First-principles data

| Compound | Space group | Case | Method | Remark | Result |
|---|---|---|---|---|---|
| KO3Br | R3m | (11-20) face, 11.9 Å thick film | PBEsol | - | ionization energy 6.57 eV |
| Ni2CuAl4 | Amm2 | (010) surface, 6.9 Å film | MS1 | - | calculated band gap 0.00 eV |
| manganese(II) hexafluorotitanate (MnTiF6) | Fm-3m | - | HSE06 | doubtful | hole mass (harmonic mean over directions) 1.470 m_e |
| V8SeS3 | I4mm | - | rev-vdW-DF2 | - | volume 14.6 Å³/atom |